1. V2MoPt8 (C2/m): r2SCAN absolute local spin moment on V including SOC 1.25 μ_B
2. AgPuH2Cl8 (P-1): r2SCAN+rVV10 absolute local spin moment on Ag including SOC 0.32 μ_B, absolute local spin moment on Pu including SOC 3.59 μ_B, net spin moment μ_S from a spin-orbit calculation 2.87 μB per formula unit
3. Tl2InUTe4 (P2/m): r2SCAN+rVV10 absolute local spin moment on U including SOC 2.34 μ_B
4. Pd2AuF8 (C2/m): r2SCAN absolute local spin moment on Pd including SOC 0.51 μ_B, absolute local spin moment on Au including SOC 0.45 μ_B